Formula, Symmetry, Theory, "Near-Fermi-level density of states (DOS, window half-width ≈ 0.2 eV) [states/eV per atom]"
trigonal Au2In2Sb, #156, DFT-LDA, 0.400